Computed values

Formula; Case; Functional; Remark; Result
NH₂/NH-terminated amorphous Si₃N₄ (4.3 NH₂/nm², 4.3 NH/nm²); "reaction N-H* + Ru(dmpd)2 → N-Ru(dmpd)* + Hdmpd (Ru(dmpd)2 = bis(2,4-dimethylpentadienyl)ruthenium) at a full inhibitor layer of acetic acid (bound by AcOH + NH2* → C2H3O2* + NH3; 4.3 per nm²), less one molecule per cell,, surface cell area 1.16 nm²"; r2SCAN+rVV10; "not checked against measurements; its edge-sharing tetrahedra may be unusually reactive; one patch of a glass that a learned potential made; the slab has a lower form"; ΔE_rxn (separated reactants → separated products) 1.20 eV
a single Al adatom on Si(111), with one CH3 on each top Si atom; unreacted with the surface; DFT (PBEsol); the same calculation in r2SCAN+rVV10 missed its lab check; atomic binding energy to the surface, referenced to the atom in vacuum (positive if bound) 0.26 eV